hydroxyl-covered monoclinic HfO₂(1̄11) with OH densities of 2.3 nm⁻² (terminal) and 2.3 nm⁻² (bridging), F atom (bonded to Hf of the surface) of reacted ClF3 (split into ClF2 (on Hf) and F (on Hf)), adsorbate coverage of 0.76 per nm² / r2SCAN+rVV10 (remark: other products may be lower) / r(F_ads–Hf_surf): 2.02 Å / height h above the top non-H atom of the adsorbate-free slab: 0.3 Å